| formula | symmetry | system | method | remark | result |
|---|---|---|---|---|---|
| Zr2NbVO8F2 | Cm | - | GGA-PBEsol | doubtful | hole mass (harmonic mean over directions) 6.283 m_e |
| NaTlO2 | P63/mmc | neutral O vacancy (V_O), 32 atoms per supercell | r²SCAN+D3(BJ) | - | calculated widest gap near the Fermi level 0.585 eV; calculated gap between filled and empty levels 0.585 eV |
| anticotunnite Li2O | - | rubidium incorporated on the lithium sublattice (3-fold site), 1 in every 32 substituted | r²SCAN+rVV10 | - | substitution energy 3.97 eV |
| SnSiO4 | F-43m | - | LAK | - | calculated band gap 3.73 eV |
| ZrSn4S10 | - | two-dimensional structure | HISS | - | electron affinity 5.54 eV |
| Sn (elemental tin) | P63/mmc | (0001)-oriented surface, 22.7 Å layer with hydrogen surface passivation | WC | - | density of states within about 0.2 eV of the Fermi level 0.028 states/eV per atom |
| ZrRuRh2 | P4/mmm | - | GGA-PBEsol | - | volume 14.9 Å³/atom |
| (11-20) CaAlSiH surface | P3m1 | film thickness 8.2 Å | r²SCAN+rVV10 | - | surface energy 1.13 J/m2 |